Crystal  Space group  Case  Method  Remark  Result
monoclinic HfO2  P21/c  S on O's site next to interstitial N  hybrid DFT (HSE06)  S_O–N_i(+3) can rearrange into a lower defect; S_O–N_i can rearrange into a lower defect; N_i can rearrange into a lower defect; a level of S_O–N_i may be missing  association energy (S$_{\mathrm{O}}^{2+}$ + N$_{\mathrm{i}}^{+}$ → (S$_{\mathrm{O}}$–N$_{\mathrm{i}}$)$^{3+}$, positive means attraction) 0.92 eV
monoclinic ZrO2  P21/c  Ge on Zr's site next to Si on Zr's site  hybrid DFT (HSE06)  -  association energy (Ge$_{\mathrm{Zr}}^{0}$ + Si$_{\mathrm{Zr}}^{+}$ → (Ge$_{\mathrm{Zr}}$–Si$_{\mathrm{Zr}}$)$^{+}$, positive means attraction) 0.55 eV; association energy (Ge$_{\mathrm{Zr}}^{0}$ + Si$_{\mathrm{Zr}}^{0}$ → (Ge$_{\mathrm{Zr}}$–Si$_{\mathrm{Zr}}$)$^{0}$, positive means attraction) 0.47 eV; association energy (Ge$_{\mathrm{Zr}}^{2-}$ + Si$_{\mathrm{Zr}}^{0}$ → (Ge$_{\mathrm{Zr}}$–Si$_{\mathrm{Zr}}$)$^{2-}$, positive means attraction) 0.63 eV
α-quartz O$_2$Si  -  C dopant on a Si site neighboring a Si vacancy  PBE0  C_Si–v_Si(0) may not be converged; C_Si–v_Si can rearrange into a lower defect  association energy (C$_{\mathrm{Si}}^{0}$ + V$_{\mathrm{Si}}^{0}$ → (C$_{\mathrm{Si}}$–V$_{\mathrm{Si}}$)$^{0}$, positive means attraction) 0.67 eV